Simulation summary

When MoFeIr2 (P4/mmm) is calculated with mTASK, the density of states within about 0.2 eV of the Fermi energy is 0.562 states/eV per atom and the average vF is 4.750 10⁵ m/s.